Within r²SCAN, Os₇Ga₁₂Al₁₂ in Pm3̄, no. 200 is found to have an average volume per atom of 15.3 Å³ per atom.

HgMo₂Te₂Se₂ in P3̄m1, no. 164 was studied in r2SCAN+rVV10, where its net magnetization equals 0.00 μ_B/atom.

Li₁₀Au₃Zn₄GaAl₂As₁₀ in C2, no. 5 was studied in HSE06, where its calculated band gap equals 0.85 eV.

InAl₄As₅ in C222₁, no. 20 was studied in MPB, on r2SCAN+rVV10 with the gap of HSE06, where its lower wavelength bound of a waveguide's anomalous-dispersion regime equals 712 nm.

Within r2SCAN+rVV10, MgGa₂S₄ in Fd3̄m, no. 227 is found to have a mass density of 3.58 g/cm³, a decomposition energy (negative if stable) of 116 meV/atom and a cohesive energy per atom of 3.86 eV atom⁻¹.

Within r²SCAN, the (101̄) surface plane of Sc₆SiS₅ in C2/m, no. 12 is found to have a surface energy σ of 0.69 J/m2.

K2Al4GeSiAs2 in P3m1 was studied in r2SCAN+rVV10, where its average volume per atom equals 23.9 Å³ per atom.

Within rev-vdW-DF2, Rh₃InBi₂ in P6̄c2, no. 188 is found to have a net magnetization of 0.00 μ_B/atom.

Within r2SCAN+U with the gap of HSE06, with independent particles, NiV2O6 in C2/m (gap: HSE06, wavelength: 193, period: 100, width: 30, height: 180) is found to have a film refractive index at 193 nm of 2.21 and a k (film, λ = 193 nm) of 1.18.

Within PBEsol, Mo₂ReSi in P4₂/mmc, no. 131 is found to have a formation enthalpy of -0.23 eV atom⁻¹.

Within AMSET without the carriers' screening of phonons (r2SCAN's bands fitted to HSE06's, with spin-orbit coupling), CdZn3Sb8 in P21 (temperature: 600, bands: hse06, carriers: electrons, doping: 19) is found to have a Fröhlich scattering rate for electrons in the pristine material at 600 K of 19.3 per ps and a S (AMSET, ne = 10¹⁹ cm⁻³, T = 600 K) of -471 uV/K.

Within r²SCAN, Ga₂MoN₄ in R3̄, no. 148 is found to have a calculated band gap of 2.16 eV.

Within r²SCAN, YAgO2 in R-3m is found to have a formation enthalpy of -2.35 eV atom⁻¹.

BiSbB₆O₁₂ in P2, no. 3 was studied in r2SCANh, where its calculated band gap equals 5.10 eV.

Mg3Se2S in P63/mmc was studied in r2SCAN+rVV10, where its average volume per atom equals 19.4 Å³ per atom.

Within r2SCAN+U, Ti₇O₁₃ in P1̄, no. 2 (remark: the magnetic order is undecided) is found to have a net magnetization of 0.05 μ_B/atom.

Within r²SCAN, Cd₂ZnGa₃As₃S₃ in Pmm2, no. 25 is found to have a mass density of 4.94 g/cm³, a decomposition energy (negative if stable) of 30 meV/atom and a cohesive energy per atom of 3.10 eV atom⁻¹.

Ho₃AsSeS in Imm2, no. 44 was studied in r2SCAN+rVV10, where its mass density equals 8.44 g/cm³, its decomposition energy (negative if stable) equals 13 meV/atom and its D(EF) equals 0.36 per eV per atom.

Within r²SCAN, Cd₄SeS₃ in P4̄3m, no. 215 (carriers: holes, per-atom: 0.1) is found to have a r2SCAN Tc for p-type doping of 0.1 holes per atom of 0.0 K, a superconducting critical temperature Tc at a hole doping of 0.1 per atom (anisotropic theory, r2SCAN) of 0.0 K, an electron-phonon coupling strength calculated with r2SCAN at a hole concentration of 0.1 per atom of 0.17 and a logarithmic average phonon frequency ω_log at 0.1 holes per atom in r2SCAN of 8.2 meV.

Within r2SCAN+rVV10, from the optical spectrum, Er₄HfAs₂Se₂S in Immm, no. 71 is found to have a free-carrier plasma frequency ωp of 4.95 eV.

The (103) surface plane of MgHgSn₂P₄ in I4̄, no. 82 was studied in r2SCAN+rVV10 (remark: may be polar), where its surface energy σ equals 0.85 J/m2.

The (211) surface of Ca2HgGe in Fm-3m was studied in r²SCAN, where its surface energy σ equals 0.77 J/m2.

Within r²SCAN, TaMo3O8 in P1 (remark: the magnetic order is undecided) is found to have a maximum local magnetic moment of 0.30 Bohr magnetons, a magnetic polarization J of 0.00 T and a magnitude of the spin polarization at the Fermi level of 0.00 %.

Hf2V3Si in P63/mmc (no spin) was studied in r²SCAN, where its mass density equals 9.31 g/cm³, its cohesive energy per atom equals 5.56 eV atom⁻¹ and its D(EF) equals 1.191 per eV per atom.

Within r²SCAN, Zr₇Cu₁₀ in Cmce, no. 64 is found to have a bulk modulus K of 134 GPa.

Within Ziman's formula (on r2SCAN's electron-phonon coupling, with PBEsol's spin-orbit correction), ThB2C in Cmmm (spin-orbit: if heavy) is found to have a temperature coefficient of the phonon-limited resistivity at 300 K (r2SCAN, with any spin-orbit correction) of 0.467 % per K.

Within r²SCAN, Hf7C5Cl4 in P3m1 is found to have an intermediate-to-maximum principal plasma frequency ratio of 1, a flat-surface absorptance averaged over the solar spectrum of 59 %, a T_vis (daylight, 200 nm thick film) of 0.00 %, a plasmonic figure of merit −ε′/ε″ at 555 nm of 0.00, a reflectivity at 555 nm of 31 % and an absolute reflectance anisotropy between polarizations at 555 nm of 1 points.

Within r²SCAN, SrLa₇Ni₄Se₈S₈ in Cm, no. 8 is found to have a maximum local magnetic moment of 1.02 Bohr magnetons, a magnetic polarization J of 0.00 T, a magnitude of the spin polarization at the Fermi level of 7 % and an energetic preference for ferromagnetism over the lowest-lying alternative ordering of -64 meV per magnetic atom.

AgCrSe₂ in R3m, no. 160 (temperature: 300) was studied in Boltzmann equation in PET-OMat, on a structure that the potential relaxed and DFT didn't, where its average fractional linewidth Γ/ω at T = 300 K from the phonon BTE with an ML potential equals 36.66 %.

Ag₂AuGe₂Si₃P₆ in Cm, no. 8 was studied in r²SCAN, where its bulk modulus K equals 85 GPa.

ThNb₃O₆ in P6₃22, no. 182 was studied in r2SCAN, with independent particles, where its k (film, λ = 365 nm) equals 1.83 and its film refractive index at 365 nm equals 2.99.

BaMo₄O₈ in P1̄, no. 2 was studied in r²SCAN, where its bulk modulus K equals 108 GPa.